| formula | symmetry | theory | remark | result |
|---|---|---|---|---|
| ScVFe2 | P4/mmm | r2SCAN+rVV10 | doubtful | ⟨vF⟩ 1.924 10⁵ m/s |
| BaSrMgPd | R3m | TASK | doubtful | ⟨vF⟩ 3.887 10⁵ m/s |
| BaSrRhGe | R3m | r2SCAN+SOC | doubtful | ⟨vF⟩ 2.342 10⁵ m/s |
| TiPtNiZn | I-4m2 | rMS-RPBEl | - | ⟨vF⟩ 1.972 10⁵ m/s |
| LaYAgCu | P4mm | r2SCAN+SOC | doubtful | ⟨vF⟩ 4.209 10⁵ m/s |
| Zr2PdAl | P4/mmm | PBEsol | doubtful | ⟨vF⟩ 3.386 10⁵ m/s |
| Ti3In | Pm-3m | vdW-DF3-opt2 | doubtful | ⟨vF⟩ 1.959 10⁵ m/s |
| 1T-TiSSe | P3m1 | LDA | - | ⟨vF⟩ 3.262 10⁵ m/s |
| CaY2Pd | P4/mmm | TM | doubtful | ⟨vF⟩ 3.248 10⁵ m/s |
| alpha-cerium dicarbide | - | LDA | - | ⟨vF⟩ 1.409 10⁵ m/s |
| Ca2PtAu | P4/mmm | OFR2 | - | ⟨vF⟩ 6.790 10⁵ m/s |
| LaYPdCu | F-43m | r2SCAN+SOC | doubtful | ⟨vF⟩ 4.293 10⁵ m/s |
| silver indium diselenide | P3m1 | PBEsol | doubtful | ⟨vF⟩ 2.893 10⁵ m/s |
| Hf2FeIn | P4/mmm | mBEEF | doubtful | ⟨vF⟩ 2.809 10⁵ m/s |
| Co2ZnSi | Fm-3m | PBEsol | - | ⟨vF⟩ 2.693 10⁵ m/s; modulus of rigidity (Hill average) 79.32 GPa; Young's modulus (Voigt–Reuss–Hill average) 213.1 GPa; C11 283.8 GPa; C12 198.5 GPa; C44 120.0 GPa |
| YScInAl | F-43m | LDA | doubtful | ⟨vF⟩ 3.154 10⁵ m/s |